[r2SCAN] amorphous InGaZnO4 generated with a cooling rate of 3 K/ps, 12 O atoms (those within 4 Å of the defect) at interstitial H (charge -1; as H on metal; nearest metals In at 1.8 Å, Zn at 1.9 Å, Zn at 2.1 Å, Zn at 2.3 Å and In at 3.2 Å) (remark: not checked against measurements; a learned potential made the glass; usually not the lowest form at this charge; includes a lasting rearrangement of the glass; without the cell's charged background, about 0.2 eV higher per unit of positive charge): mean O 1s ΔBE (initial state, same atoms, defective minus defect-free) = 0.07 eV
[transition-state theory on rev-vdW-DF2//r2SCAN+rVV10] amorphous SiO2 with 4.1 Si-CH3 per nm², etch step (*O)2Si(CH3)2 + HF(g) + H2O(g) → (*O)SiF(CH3)2 + *OH + H2O(g) (HF breaking the Si-O back bond, with H2O as the proton's relay), at the Si that starts bonded to O at 1.64, O at 1.65, C at 1.84 and C at 1.85 Å, whose 1.65 Å bond breaks, 1.45 nm² cell (remark: r2SCAN+rVV10 missed its lab check on barriers; a lower adsorbed state, with the proton already passed, may exist; may include the release of crowding strain; one patch of a glass that a learned potential made; one site of one small amorphous model): log10 of the rate constant in s⁻¹ for reaction from the adsorbed state at 25 °C = -8.9, log10 of the rate constant in s⁻¹ for reaction from the adsorbed state at 250 °C = -0.6, log10 of the rate constant in s⁻¹ for reaction from the adsorbed state at 600 °C = 3.8